r2SCAN gives Co6Ag in C2/m a ⟨dNN⟩ (Ag site, 12-fold coordination) of 2.639 Å.

r2SCAN predicts that AgAu6In2 in C2/m has a ⟨dNN⟩ (Ag site, 12-fold coordination) of 2.956 Å.

r2SCAN gives Pd8Ag3 in C2/m a ⟨dNN⟩ (Ag site, 12-fold coordination) of 2.805 Å.

PBEsol gives Ru4AgRh3Co6 in Pm a ⟨dNN⟩ (Ag site, 12-fold coordination) of 2.680 Å.

r2SCAN predicts that Cu4AgSn in C2/m has a ⟨dNN⟩ (Ag site, 12-fold coordination) of 2.737 Å.

r2SCAN predicts that Nb4Ru5Ag in C2/m has a ⟨dNN⟩ (Ag site, 12-fold coordination) of 2.864 Å.